LDA predicts that a sheet of NiTiCl6 [R3] (1 layer) has a maximum spin magnetic moment on a single atom of 1.378 μB.
PBEsol gives a neutral V_As center in tetragonal Al₄P₃As [No. 115] ((001)-oriented, in-plane biaxial strain of +1.5%, supercell size 32 atoms) a maximum spin magnetic moment on a single atom of 0.053 μB.
PBE+D3(BJ) gives a Bi_Mo center in trigonal MoWS₄ [No. 164] (1 out of 8) a maximum spin magnetic moment on a single atom of 0.147 μB.
revPBE predicts that the (0001) surface of hcp Gd [P63/mmc] (5.8 Å film) has a maximum spin magnetic moment on a single atom of 8.154 μB.